DFT results

BLYP predicts that anatase TiO2 [I41/amd] (remark: the highest polar mode's) has an ωTO(Γ) of 386 cm^-1.